Calculated properties

transition-state theory on ωB97M-V//r2SCAN+rVV10 gives the reaction [C2H3O2]* + MoOF4 → F* + [C2H3O2]MoOF3 at a full inhibitor layer of acetic acid (bound by AcOH + OH* → C2H3O2* + H2O; 3.4 per nm²), less one molecule per cell, on amorphous SiO2 with 4.1 OH per nm² (1.45 nm² cell, gas at 10 Pa) (remark: not checked against measurements; from a constrained structure, not a true saddle; one patch of a glass that a learned potential made; the slab has a lower form; with estimated vibrations) a log10(r_net / s⁻¹) per site at 250 °C, competing reactions neglected of 3.3, a log10(r_net / s⁻¹) per site at 400 °C, competing reactions neglected of 2.4 and a log10(r_net / s⁻¹) per site at 550 °C, competing reactions neglected of 1.9.

transition-state theory on rev-vdW-DF2//r2SCAN+rVV10 predicts that the reaction [C5H6O2]H* + HfCl4 → [C5H6O2]HfCl3* + HCl at a full inhibitor layer of acetylacetone (enol) (bound by Hacac → C5H7O2* + ½ H2; 2.5 per nm²) on Ru (0001), bare (1.57 nm² cell, gas at 10 Pa) (remark: not checked against measurements; with estimated vibrations) has a log10(r_net / s⁻¹) per site at 150 °C, competing reactions neglected of -4.6, a log10(r_net / s⁻¹) per site at 250 °C, competing reactions neglected of -3.8 and a log10(r_net / s⁻¹) per site at 350 °C, competing reactions neglected of -3.3.

transition-state theory on optB88-vdW//r2SCAN+rVV10 predicts that the reaction [C2H3O2]* + Ru(chd)(CO)3 → [C2H3O2]Ru(chd)(CO)2* + CO (Ru(chd)(CO)3 = tricarbonyl(1,3-cyclohexadiene)ruthenium) at a full inhibitor layer of acetic acid (bound by AcOH + NH2* → C2H3O2* + NH3; 4.3 per nm²), less one molecule per cell, on amorphous Si3N4 surface with 4.3 NH2 nm⁻² and 4.3 NH nm⁻² (1.16 nm² cell, gas at 10 Pa) (remark: not checked against measurements; from a constrained structure, not a true saddle; its edge-sharing tetrahedra may be unusually reactive; one patch of a glass that a learned potential made; the separated products may be too high; the slab has a lower form; with estimated vibrations) has a log10(r_net / s⁻¹) per site at 150 °C, competing reactions neglected of -12.0, a log10(r_net / s⁻¹) per site at 250 °C, competing reactions neglected of -9.7 and a log10(r_net / s⁻¹) per site at 350 °C, competing reactions neglected of -8.2.